Calculated properties

Formula	Symmetry	Case	Theory	E(ε) − E(0) [meV/atom]	Uniaxial tensile stress (negative in compression) [GPa]
ordered Cd0.2Zn0.8Se0.4Te0.6	R3m, No. 160	uniaxial strain ε = +2% along [1-100]	PET-OMat-S (machine-learned potential)	1.941	1.091